Simulation summary

According to HSE06-D3(BJ)//r2SCAN+rVV10, the reaction Te (adatom) + Si (top layer) → Te (top layer) + Si (adatom) (an adatom's exchange into the top layer) on clean strained Si(001)-(2×1), ε_∥ = −3.0% (surface supercell of 2.22 nm²) (remark: not checked against measurements) has a reaction energy of 0.99 eV and a reaction energy (to the product, at the best site found) of 0.29 eV.
According to r2SCAN+rVV10//rev-vdW-DF2, CHCOH* → CHCO* + H* on Cu(111) (remark: not checked against measurements) has a reaction energy (each species adsorbed separately) of -0.16 eV.
At the HSE06-D3(BJ)//r2SCAN+rVV10 level, the etch step *OH + *OH → *O + H2O(g) (H2O forming from OH and a neighbouring OH; once the site has reacted with 2 HF) on clean MgO(100) surface (in-plane cell area of 1.41 nm²) (remark: not checked against measurements; the initial surface may have a lower form) shows a reaction energy (to the separated products) of 1.38 eV and a reaction energy (to the adsorbed products, before desorption) of -0.11 eV.
According to rev-vdW-DF2//r2SCAN+rVV10, the reaction BH3(g) → BH2* + H* (dissociative adsorption; BH2 goes to the As atom and H to the Si atom) at the two atoms of one dimer (bare Si and bare As) on clean Si(001)-2×1 (2.36 nm² cell) (remark: not checked against measurements) has a reaction energy (from the separated reactants to the product, at the best site found) of -1.07 eV.
At the RPBE//rev-vdW-DF2 level, AlH(CH3)2(ads) + TiBr4(ads) → AlH(CH3)2Br(ads) + TiBr3(ads) on Al-terminated γ-TiAl(110) (remark: this method puts whole depositions too far uphill; a bond is so stretched that an adsorbate may be little more than its pieces; may include the slab's own magnetism) shows a reaction energy (each species adsorbed separately) of 0.15 eV.
At the optB88-vdW//rev-vdW-DF2 level, SiHCl* → SiCl* + H* on Ir(111) (remark: not checked against measurements) shows a reaction energy (each species adsorbed separately) of -0.69 eV.
According to RPBE//rev-vdW-DF2, the dissociation of SiHN(C(CH3)(NCH(CH3)2))(CH(CH3)2)* into SiN(C(CH3)(NCH(CH3)2))(CH(CH3)2)* and H* on Ni-terminated δ-Ni2Si(100) (b < a < c setting) (remark: not checked against measurements; the surface itself rearranges) has a reaction energy (each species adsorbed separately) of -0.48 eV.
At the r2SCAN+rVV10 level, the reaction Ru(acac)2(CO)2 → Ru(acac)(CO)2* + acac* (Ru(acac)2(CO)2 = bis(acetylacetonato)dicarbonylruthenium) on amorphous WO3 with 4.1 OH/nm² (model of the native oxide on W) (supercell area of 1.46 nm²) (remark: not checked against measurements; one patch of a glass that a learned potential made) shows a reaction energy (from the separated reactants to the adsorbed products) of -0.20 eV.